Simulation summary

HISS gives CuRh3Y2 (space group #166) a density of states within about 0.4 eV of the Fermi energy of 0.537 states/eV per atom.
r2SCAN meta-GGA predicts that Cl_S in manganese sulfide (space group #36) (1 in every 16 substituted) has a computed largest energy gap near the Fermi level of 2.017 eV and a computed energy separation between the highest filled and lowest empty states of 0.000 eV.